Simulation summary

Calculations on a Ga atom (bonded to 4 O; 2.90 Å from the defect) at interstitial H (charge +1; as a hydroxyl; nearest metals Ga at 2.4 Å, Ga at 2.4 Å, Ga at 2.6 Å, Ga at 2.9 Å and Ga at 2.9 Å) in amorphous GaZnO_x (Ga/Zn = 2/1) with r²SCAN (remark: not checked against measurements; a learned potential made the glass; includes a lasting rearrangement of the glass; without the cell's charged background, about 0.2 eV higher per unit of positive charge; with the core hole its sign may differ) yield an initial-state Ga 1s core-level binding energy shift relative to the Ga average in the defect-free film of -0.20 eV and a ΔE<sub>B</sub>(Ga 1s, initial state) with respect to the same site in the defect-free cell of 0.02 eV. With r²SCAN, we obtain for a Ga atom (bonded to 4 O; 3.88 Å from the defect) at interstitial H (charge -1; as H on metal; nearest metals Ga at 1.5 Å, Ga at 2.7 Å, Ga at 2.9 Å, In at 3.2 Å and Ga at 3.3 Å) in amorphous InGaO_x (In/Ga = 1/5) (remark: not checked against measurements; a learned potential made the glass; usually not the lowest form at this charge; includes a lasting rearrangement of the glass; without the cell's charged background, about 0.2 eV higher per unit of positive charge; with the core hole its sign may differ) an initial-state Ga 1s core-level binding energy shift relative to the Ga average in the defect-free film of 0.47 eV and a ΔE<sub>B</sub>(Ga 1s, initial state) with respect to the same site in the defect-free cell of -0.09 eV. Calculations on a Ga atom (bonded to 4 O; to 5 O without the defect; 2.07 Å from the defect) at an O vacancy holding one H (charge +1; as H on metal; the missing O was bonded to 3 Ga; nearest metals Ga at 1.9 Å, Ga at 2.1 Å, Ga at 2.1 Å, Ga at 3.0 Å and Ga at 3.2 Å) in Ga<sub>2</sub>O<sub>3</sub> in the amorphous phase with r²SCAN (remark: not checked against measurements; a learned potential made the glass; without the cell's charged background, about 0.2 eV higher per unit of positive charge; with the core hole its sign may differ) yield an initial-state Ga 1s core-level binding energy shift relative to the Ga average in the defect-free film of 0.04 eV and a ΔE<sub>B</sub>(Ga 1s, initial state) with respect to the same site in the defect-free cell of 0.68 eV. Calculations on a Ga atom (bonded to 5 O; to 6 O without the defect; 3.38 Å from the defect) at an O vacancy holding one H (charge +1; as H on metal; the missing O was bonded to 3 Ga; nearest metals Ga at 1.7 Å, Ga at 1.8 Å, Ga at 2.6 Å, Ga at 3.3 Å and Ga at 3.4 Å) in amorphous GaZnO_x (Ga/Zn = 5/1) with r²SCAN (remark: not checked against measurements; a learned potential made the glass; includes a lasting rearrangement of the glass; without the cell's charged background, about 0.2 eV higher per unit of positive charge; with the core hole its sign may differ) yield an initial-state Ga 1s core-level binding energy shift relative to the Ga average in the defect-free film of 0.11 eV and a ΔE<sub>B</sub>(Ga 1s, initial state) with respect to the same site in the defect-free cell of 0.34 eV.